Computed values

Rb<sub>2</sub>Cs<sub>4</sub>SbP [P-6m2], fixed Cs<sub>4</sub>K<sub>2</sub>SbP cell / DFT (r2SCAN) / C<sub>33</sub> 21.72 GPa / C<sub>44</sub> 4.71 GPa / VRH Poisson's ratio 0.319 / longitudinal sound speed in the polycrystalline material 2.362 km/s / v<sub>t</sub> (polycrystal) 1.217 km/s / elastic Debye temperature θ<sub>D</sub> 112.7 K
PbI2, sheet / DFT (LDA) / electron band mass 0.23 m_e
AuIn<sub>3</sub>Sr<sub>4</sub>N<sub>4</sub> [I4mm], (001) biaxial strain, ε<sub>∥</sub> = +1.5%, ε<sub>⊥</sub> = 0 / DFT-PBEsol / density of states within about 0.4 eV of the Fermi energy 0.393 states/eV per atom / energy difference ΔE with respect to the unstrained lattice 3.816 meV per atom / average in-plane stress (tensile positive) 2.138 GPa
Nb<sub>3</sub>Si<sub>5</sub>C<sub>8</sub> [P3m1], uniaxial strain ε = -1.2% along [1-100] / WC / calculated band-gap energy 0.0 eV
CoPt4Ni3 [I4/mmm] / optPBE-vdW / magnetic moment per atom 0.7 μ_B/atom
Nb3Cr [P4/mmm] / r2SCAN-L / volume per atom 16 Å³/atom
LaIrSbO6 [P312], -1.5% biaxial strain in the (0001) plane / DFT (r2SCAN) / optical reflectivity at a wavelength of 589 nm 15.04 % / optical constant n at 589 nm 2.265 / extinction coefficient at 589 nm 0.053 / optical constant n at 193 nm 2.446 / extinction coefficient at 193 nm 1.186
Pb<sub>5</sub>SnS<sub>6</sub> [P2/m] / hybrid DFT (HSE06) / calculated smallest direct gap 0.506 eV